* initially clean asymmetric-dimer Si(100)-p(2×2) with F added to a coverage of 16.9 × 10¹⁴ atoms/cm², recoil ejection of SiF3 from the surface, kick along the outward normal to the group SiF3 as a whole, which has 1 Si-Si bond to the surface and whose Si lies 0.67 Å below the highest atom, 1.18 nm² cell at 0 K: PBEsol on r2SCAN geometries (remark: the same calculation in r2SCAN missed its lab check on differences between elements' cohesive energies) frozen-fragment dissociation energy for loss of neutral SiF3 2.88 eV
* α-cristobalite SiO2(101) with 4.9 × 10¹⁴ F atoms/cm², recoil ejection of O from the surface, kick along the outward normal to the O atom, which has 2 O-Si bonds to the surface and lies 1.42 Å below the highest atom, 1.63 nm² cell at 0 K: r2SCAN+rVV10 on r2SCAN geometries (remark: not checked against measurements) ΔE for removal of neutral O to infinity (all atoms frozen) 9.56 eV
* NH2/NH-terminated β-Si3N4(0001) (6.0 and 6.0 nm⁻², respectively), recoil ejection of H from the surface, kick along the outward normal to the H atom, which has 1 H-N bond to the surface and is outermost, 1.50 nm² cell at 0 K: PBEsol on r2SCAN geometries (remark: not checked against measurements) ΔE for removal of neutral H to infinity (all atoms frozen) 5.15 eV
* initially clean W(110) with 4.7 Cl atoms added per nm², recoil ejection of Cl from the surface, kick along the outward normal to the Cl atom, which has 3 Cl-W bonds to the surface and is outermost, 0.85 nm² cell at 0 K: r2SCAN+rVV10 on r2SCAN geometries (remark: the same calculation in r2SCAN missed its lab check on differences between elements' cohesive energies) ΔE for removal of neutral Cl to infinity (all atoms frozen) 4.45 eV
* initially clean Cu(111) with 1.5 F atoms added per nm², recoil ejection of Cu from the surface, kick along the outward normal to the Cu atom, which has 9 Cu-Cu and 1 Cu-F bonds to the surface and lies 1.40 Å below the highest atom, 0.66 nm² cell at 0 K: RPBE on r2SCAN geometries (remark: the same calculation in r2SCAN missed its lab check on differences between elements' cohesive energies) ΔE for removal of neutral Cu to infinity (all atoms frozen) 3.31 eV
* slab of Si0.5Ge0.5(100)-(2×1) with one H at each end of every surface dimer, recoil ejection of GeH from the surface, kick 25° from the outward normal at a random open azimuth to the group GeH as a whole, which has 2 Ge-Ge and 1 Ge-Si bonds to the surface and whose Ge lies 1.45 Å below the highest atom, 1.22 nm² cell at 0 K: HSE06 on r2SCAN geometries (remark: not checked against measurements) frozen-fragment dissociation energy for loss of neutral GeH 6.12 eV
* initially clean TiN(100) with 8.4 Cl atoms added per nm², recoil ejection of Cl from the surface, kick along the outward normal to the Cl atom, which has 1 Cl-Ti bond to the surface and is outermost, 0.71 nm² cell at 0 K: PBEsol on r2SCAN geometries (remark: not checked against measurements) ΔE for removal of neutral Cl to infinity (all atoms frozen) 3.75 eV
* initially bare monoclinic HfO2(-111), then modified (O replaced by 2 F: 5.3 per nm²), recoil ejection of HfF from the surface, kick along the outward normal to the group HfF as a whole, which has 3 Hf-O and 4 Hf-F bonds to the surface and whose Hf lies 1.86 Å below the highest atom, 1.31 nm² cell at 0 K: r2SCAN+rVV10 on r2SCAN geometries (remark: not checked against measurements) frozen-fragment dissociation energy for loss of neutral HfF 21.06 eV
* bare GaN(10-10), recoil ejection of N from the surface, kick 25° from the outward normal at a random open azimuth to the N atom, which has 3 N-Ga bonds to the surface and is outermost, 0.99 nm² cell at 0 K: RPBE on r2SCAN geometries (remark: not checked against measurements) ΔE for removal of neutral N to infinity (all atoms frozen) 6.42 eV